| Compound | System | Theory | Remark | Result |
|---|---|---|---|---|
| reaction SiC* → C* + Si* on Al-terminated θ-CuAl2(001) | - | harmonic transition-state theory on RPBE//rev-vdW-DF2 | the saddle has no imaginary mode on a rigid slab | log10 of the forward rate coefficient in s⁻¹ at 200 °C 5.7; log10 of the forward rate coefficient in s⁻¹ at 300 °C 6.9; log10 of the forward rate coefficient in s⁻¹ at 400 °C 7.7; log10 of the site-normalized backward rate constant in s⁻¹ at unit coverages, 300 °C 2.6 |
| surface reaction MoBr(ads) + H(ads) → Mo(ads) + HBr(ads) on Mo(321) | - | harmonic transition-state theory on r2SCAN+rVV10//rev-vdW-DF2 | the same calculation in rev-vdW-DF2 missed its lab check on barriers; no saddle, and the path may rise further | lg(kf/s⁻¹) at 200 °C, site-normalised, unit coverages -18.2; lg(kf/s⁻¹) at 300 °C, site-normalised, unit coverages -12.5; lg(kf/s⁻¹) at 400 °C, site-normalised, unit coverages -8.5 |
| SiCl2I2* → SiClI2* + Cl* step on the Ni-terminated δ-Ni2Si(100) slab (axes b < a < c) | - | harmonic transition-state theory on r2SCAN+rVV10//rev-vdW-DF2 | the same calculation in rev-vdW-DF2 missed its lab check on barriers; the saddle is mainly another motion than the bond's breaking | log10 of the forward rate coefficient in s⁻¹ at 200 °C 8.8; log10 of the forward rate coefficient in s⁻¹ at 300 °C 9.5; log10 of the forward rate coefficient in s⁻¹ at 400 °C 10.0; log10 γ at 300 °C, γ = reaction probability per gas-surface collision 0.0 |
| bond scission in cyclo[CH(SiCl)CHCHCHCH]* giving (Cp)* and SiCl* on the Si-terminated (210) facet of TiSi (cell edges b < c < a) | - | harmonic transition-state theory on optB88-vdW//rev-vdW-DF2 | the same calculation in rev-vdW-DF2 missed its lab check on barriers; the saddle has no imaginary mode on a rigid slab | log10 of the forward rate coefficient in s⁻¹ at 200 °C 7.2; log10 of the forward rate coefficient in s⁻¹ at 300 °C 8.0; log10 of the forward rate coefficient in s⁻¹ at 400 °C 8.6; log10 of the site-normalized backward rate constant in s⁻¹ at unit coverages, 300 °C 6.5 |
| the reaction cyclo[CCCH2CH2CCCH2CH]* → cyclo[CCCH2CHCCCHCH2]* + H* on Ir(211) | - | harmonic transition-state theory on rev-vdW-DF2 | this method missed its lab check on barriers | log10 of the forward rate coefficient in s⁻¹ at 200 °C 6.1; log10 of the forward rate coefficient in s⁻¹ at 300 °C 7.3; log10 of the forward rate coefficient in s⁻¹ at 400 °C 8.1; log10 of the site-normalized backward rate constant in s⁻¹ at unit coverages, 300 °C 4.2 |
| reaction N2* → 2 N* on Al-terminated γ-TiAl(110) | - | harmonic transition-state theory on r2SCAN+rVV10//rev-vdW-DF2 | the same calculation in rev-vdW-DF2 missed its lab check on barriers; the slab's lower magnetic state isn't used | log10 of the forward rate coefficient in s⁻¹ at 200 °C 9.3; log10 of the forward rate coefficient in s⁻¹ at 300 °C 10.0; log10 of the forward rate coefficient in s⁻¹ at 400 °C 10.4; log10 of the site-normalized backward rate constant in s⁻¹ at unit coverages, 300 °C -18.6; log10 γ at 300 °C, γ = reaction probability per gas-surface collision 0.0 |
| the reaction BOC(CF3)(CHC(CF3)(O))* → hfac* + B* on Rh(111) | hfac: hexafluoroacetylacetonate | harmonic transition-state theory on rev-vdW-DF2 | this method missed its lab check on barriers | log10 of the forward rate coefficient in s⁻¹ at 200 °C -3.2; log10 of the forward rate coefficient in s⁻¹ at 300 °C -0.4; log10 of the forward rate coefficient in s⁻¹ at 400 °C 1.6; log10 of the site-normalized backward rate constant in s⁻¹ at unit coverages, 300 °C 7.4 |
| the reaction CuCl* + Zn* → ZnCl* + Cu* on Cu(111) | - | harmonic transition-state theory on optB88-vdW//rev-vdW-DF2 | the same calculation in rev-vdW-DF2 missed its lab check on barriers; the saddle is only one stage's, and another may be higher; a lower minimum lies just before the saddle; DFT didn't follow the whole path | lg(kf/s⁻¹) at 200 °C, site-normalised, unit coverages 13.0; lg(kf/s⁻¹) at 300 °C, site-normalised, unit coverages 13.0; lg(kf/s⁻¹) at 400 °C, site-normalised, unit coverages 12.9 |
| the reaction CH2CCH2* → CH2C* + CH2* on Si-terminated tetragonal WSi2(112) | - | harmonic transition-state theory on rev-vdW-DF2 | this method missed its lab check on barriers; the surface itself rearranges | log10 of the forward rate coefficient in s⁻¹ at 200 °C 5.8; log10 of the forward rate coefficient in s⁻¹ at 300 °C 7.0; log10 of the forward rate coefficient in s⁻¹ at 400 °C 7.9; log10 of the site-normalized backward rate constant in s⁻¹ at unit coverages, 300 °C 6.3; log10 γ at 300 °C, γ = reaction probability per gas-surface collision 0.0 |
| the reaction CHCCHO* → HCO* + CHC* on Co(0001) | - | harmonic transition-state theory on optB88-vdW//rev-vdW-DF2 | the same calculation in rev-vdW-DF2 missed its lab check on barriers | log10 of the forward rate coefficient in s⁻¹ at 200 °C 5.1; log10 of the forward rate coefficient in s⁻¹ at 300 °C 6.5; log10 of the forward rate coefficient in s⁻¹ at 400 °C 7.5; log10 of the site-normalized backward rate constant in s⁻¹ at unit coverages, 300 °C 8.8; log10 γ at 300 °C, γ = reaction probability per gas-surface collision 0.0 |
| the reaction CH2CHC(C)O* + O* → CHCHC(C)O* + OH* on Ru(10-15) | - | harmonic transition-state theory on r2SCAN+rVV10//rev-vdW-DF2 | the same calculation in rev-vdW-DF2 missed its lab check on barriers | lg(kf/s⁻¹) at 200 °C, site-normalised, unit coverages -5.1; lg(kf/s⁻¹) at 300 °C, site-normalised, unit coverages -2.0; lg(kf/s⁻¹) at 400 °C, site-normalised, unit coverages 0.3; log10 of the site-normalized backward rate constant in s⁻¹ at unit coverages, 300 °C 1.0 |
| Ta(NH2)F2_ad + H_ad → Ta(NH2)F_ad + HF_ad on TaN(10-11) (ε phase, N-terminated) | - | harmonic transition-state theory on optB88-vdW//rev-vdW-DF2 | the same calculation in rev-vdW-DF2 missed its lab check on barriers; freeing the products takes more than this barrier; a reactant or product has no intact minimum | lg(kf/s⁻¹) at 200 °C, site-normalised, unit coverages -16.2; lg(kf/s⁻¹) at 300 °C, site-normalised, unit coverages -11.0; lg(kf/s⁻¹) at 400 °C, site-normalised, unit coverages -7.4 |
| dissociation of adsorbed CCCC into 2 adsorbed C2 on Ru/Si-terminated CsCl-type RuSi(110) | - | harmonic transition-state theory on r2SCAN+rVV10//rev-vdW-DF2 | the same calculation in rev-vdW-DF2 missed its lab check on barriers; the surface itself rearranges | log10 of the forward rate coefficient in s⁻¹ at 200 °C -0.7; log10 of the forward rate coefficient in s⁻¹ at 300 °C 1.7; log10 of the forward rate coefficient in s⁻¹ at 400 °C 3.4 |
| the reaction SiH3I* → SiH2I* + H* on Si-terminated NiSi2(111) | - | harmonic transition-state theory on rev-vdW-DF2 | this method missed its lab check on barriers | log10 of the forward rate coefficient in s⁻¹ at 200 °C 7.8; log10 of the forward rate coefficient in s⁻¹ at 300 °C 8.5; log10 of the forward rate coefficient in s⁻¹ at 400 °C 9.1; log10 of the site-normalized backward rate constant in s⁻¹ at unit coverages, 300 °C 2.1; log10 γ at 300 °C, γ = reaction probability per gas-surface collision -4.0 |
| the reaction cyclo[CH(SiCl)CHCHCHCH]* → cyclo[CH(Si)CHCHCHCH]* + Cl* on Si-terminated tetragonal MoSi2(112) | - | harmonic transition-state theory on r2SCAN+rVV10//rev-vdW-DF2 | the same calculation in rev-vdW-DF2 missed its lab check on barriers; the surface itself rearranges | log10 of the forward rate coefficient in s⁻¹ at 200 °C 8.3; log10 of the forward rate coefficient in s⁻¹ at 300 °C 9.3; log10 of the forward rate coefficient in s⁻¹ at 400 °C 9.9; log10 of the site-normalized backward rate constant in s⁻¹ at unit coverages, 300 °C 6.8 |
| CH3C(CH3)NH(a) → CH3C(CH3)N(a) + H(a) on the Si-terminated (10-12) face of TaSi2 | - | harmonic transition-state theory on r2SCAN+rVV10//rev-vdW-DF2 | the same calculation in rev-vdW-DF2 missed its lab check on barriers; the surface itself rearranges | log10 of the forward rate coefficient in s⁻¹ at 200 °C 4.5; log10 of the forward rate coefficient in s⁻¹ at 300 °C 6.1; log10 of the forward rate coefficient in s⁻¹ at 400 °C 7.2; log10 of the site-normalized backward rate constant in s⁻¹ at unit coverages, 300 °C -0.1; log10 γ at 300 °C, γ = reaction probability per gas-surface collision 0.0 |